First-principles data

HfO2 (Pca21), interstitial H
functional: HSE06
total spin moment for q = +1: 0 μB
total spin moment for q = -1: 0 μB